## HfZr2Si2 [P4/mbm]
r²SCAN+rVV10 results
bulk modulus B0: 144 GPa

## SrSi2 [P-3m1]
r²SCAN+rVV10 results
bulk modulus B0: 62 GPa
lab value: SrSi2 (SrSi2 type, P4332): bulk modulus 50.3 GPa

## ordered Hg0.2Cd0.8Te [R3m]
r²SCAN+rVV10 results
bulk modulus B0: 43 GPa

## NiIr2 [I4/mmm]
r2SCAN results
bulk modulus B0: 318 GPa

## anti-CdCl2-type Cs2O
r²SCAN+rVV10 results
bulk modulus B0: 14 GPa

## double perovskite La2MnTiO6
r²SCAN+U results
bulk modulus B0: 159 GPa

## CaNiGe [Pnma]
r2SCAN results
bulk modulus B0: 82 GPa

## RhInSb [F-43m]
r2SCAN results
bulk modulus B0: 113 GPa

## zinc-blende AlP [F-43m]
r²SCAN+rVV10 results
bulk modulus B0: 92 GPa
lab value: bulk modulus 95 GPa

## SrMg4Zn [Pmma]
r2SCAN results
bulk modulus B0: 34 GPa

## Ba4BiO6 [R-3c]
r2SCAN results
bulk modulus B0: 77 GPa

## ilmenite-type MnSnO3 [R-3]
r2SCAN results
bulk modulus B0: 161 GPa
lab value: MnSnO3 (perovskite, Pnma): bulk modulus 196 GPa (powder, isothermal, high-pressure phase, extrapolated to zero pressure, K' assumed 4, diamond anvil cell XRD)